DFT results

According to HSE06 on r²SCAN geometries, an In atom (neighbours O at 2.04, 2.08, 2.15, 2.19 and 2.28 Å; nearest metal Ga at 2.93 Å; 3.85 Å from the defect) at interstitial H (charge 0; as H on metal; nearest metals Zn at 1.8 Å, Ga at 2.3 Å, Zn at 2.4 Å, Ga at 2.5 Å and Ga at 3.3 Å) in amorphous InGaZnO<sub>4</sub> quenched at 270 K/ps (remark: a learned potential made the glass; the structure isn't a minimum in HSE06; this form is never the stable one in HSE06) has a net s spin on the atom (in its PAW sphere) of 0.001 electrons, a net p spin on the atom (in its PAW sphere) of 0.000 electrons and a net d spin on the atom (in its PAW sphere) of 0.001 electrons.